DFT results

amorphous SiO2 surface bearing 4.1 OH groups per nm², bis(2,4-dimethylpentadienyl)ruthenium adsorbed on a full inhibitor layer of (dimethylamino)trimethylsilane (bound by SiMe3(NMe2) + H* → SiC3H9* + C2H7N; 2.8 per nm²), less one molecule per cell,, A = 1.45 nm² per cell
functional: rev-vdW-DF2//r2SCAN+rVV10
remark: not checked against measurements; one patch of a glass that a learned potential made; the slab has a lower form
molecular adsorption energy (negative if bound): -0.68 eV

non-crystalline Si3N4 with 4.3 surface NH2 and 4.3 surface NH per square nanometer, HfCl4 adsorbed, A = 1.16 nm² per cell
functional: rev-vdW-DF2//r2SCAN+rVV10
remark: not checked against measurements; one patch of a glass that a learned potential made; the slab has a lower form
molecular adsorption energy (negative if bound): -1.84 eV

bare Ru(0001), (cyclopentadienyl)tris(dimethylamido)hafnium adsorbed on a full inhibitor layer of aniline (bound by aniline → C6H6N* + ½ H2; 1.9 per nm²), 1.57 nm² cell
functional: optB88-vdW//r2SCAN+rVV10
remark: not checked against measurements
molecular adsorption energy (negative if bound): -1.23 eV

pristine (100) surface of TiN, MoF6 adsorbed on a full inhibitor layer of butylphosphonic acid (bound by BuPO3H2 → PC4H10O3* + ½ H2; 5.6 per nm²), A = 1.78 nm² per cell
functional: optB88-vdW//r2SCAN+rVV10
remark: not checked against measurements; the adsorbed precursor is ionized, so this holds only at about one per cell
molecular adsorption energy (negative if bound): -1.16 eV

clean (111) surface of copper, bis(ethylcyclopentadienyl)ruthenium adsorbed on a full inhibitor layer of 3-hexyne (bound by hexyne → C6H9* + ½ H2; 2.7 per nm²), A = 1.48 nm² per cell
functional: rev-vdW-DF2//r2SCAN+rVV10
remark: not checked against measurements
molecular adsorption energy (negative if bound): -0.56 eV

amorphous HfO2 surface bearing 6.7 OH groups per nm², tetrakis(tert-butoxo)hafnium adsorbed on a full inhibitor layer of acetylacetone (enol) (bound by Hacac + OH* → C5H7O2* + H2O; 3.3 per nm²), A = 1.19 nm² per cell
functional: r2SCAN+rVV10
remark: not checked against measurements; crowded by its periodic images; one patch of a glass that a learned potential made
molecular adsorption energy (negative if bound): -1.02 eV

clean (110) surface of molybdenum, MoCl5 adsorbed on a full inhibitor layer of HCOOH (bound by HCOOH → CHO2* + ½ H2; 7.2 per nm²), less one molecule per cell,, A = 1.54 nm² per cell
functional: r2SCAN+rVV10
remark: not checked against measurements
molecular adsorption energy (negative if bound): -2.79 eV

clean (110) surface of tungsten, bis(ethylcyclopentadienyl)ruthenium adsorbed on a full inhibitor layer of acetylacetone (enol) (bound by Hacac → C5H7O2* + ½ H2; 2.7 per nm²), less one molecule per cell,, A = 1.48 nm² per cell
functional: rev-vdW-DF2//r2SCAN+rVV10
remark: not checked against measurements
molecular adsorption energy (negative if bound): -1.23 eV

amorphous Al2O3 surface bearing 7.2 OH groups per nm², H2 adsorbed on a full inhibitor layer of trichloro(propyl)silane (bound by Si(nPr)Cl3 + H* → SiC3H7Cl2* + HCl; 2.7 per nm²), A = 1.11 nm² per cell
functional: HSE06-D3(BJ)//r2SCAN+rVV10
remark: r2SCAN+rVV10 missed its lab check on layers' densities and losses; one patch of a glass that a learned potential made; the slab has a lower form
molecular adsorption energy (negative if bound): -0.13 eV

amorphous TiO2 surface bearing 4.1 OH groups per nm², acetic acid adsorbed, A = 1.46 nm² per cell
functional: r2SCAN+rVV10
remark: not checked against measurements; one patch of a glass that a learned potential made
molecular adsorption energy (negative if bound): -1.35 eV

amorphous Ta2O5 surface bearing 4.7 OH groups per nm², MoO2Cl2 adsorbed on a full inhibitor layer of acetic acid (bound by AcOH + OH* → C2H3O2* + H2O; 3.9 per nm²), less one molecule per cell,, A = 1.27 nm² per cell
functional: ωB97M-V//r2SCAN+rVV10
remark: not checked against measurements; one patch of a glass that a learned potential made; the slab has a lower form
molecular adsorption energy (negative if bound): -1.81 eV